Calculated properties

BaZrSe3 (Pnma) | r2SCANh | energy of formation: -2.00 eV/atom
AlIrMn$_{2}$ (No. 31) | r²SCAN | energy of formation: -0.58 eV/atom
NiVGe (No. 62), double counting: fixed, bands: r2scan, kelvin: 600 | r2SCAN+DMFT at 600 K with a fixed double counting, paramagnetic | paramagnet's gap by DMFT: 0.0 eV | mass enhancement by DMFT: 1.41 | electronic heat capacity coefficient γ by DMFT, per formula unit: 8.2 mJ/(mol K²) | paramagnet's largest lasting local moment along one axis by DMFT: 0.38 μB | largest instantaneous local moment along one axis by DMFT: 1.93 μB
Ga$_{5}$C$_{4}$ (No. 14) | r²SCAN | volume: 15.5 Å³/atom
CsBeVS3 (P21/m) | HSE06 | volume: 22.8 Å³/atom
Fe$_{4}$AgF$_{14}$ (No. 15) | r2SCAN+U | shear modulus: 29 GPa | Young's modulus: 61 GPa
MnCo$_{3}$F$_{12}$ (No. 15) | HSE06 | net moment: 0.00 μB/atom
Hf5ZrNb2Mn11 (Pm), double counting: fixed, bands: r2scan, kelvin: 600 | r2SCAN+DMFT at 600 K with a fixed double counting | magnetic ions' share of the states at the poorer edge of the gap by DMFT, taken as 0 if there is no gap or a wide band sets it: 0.00 %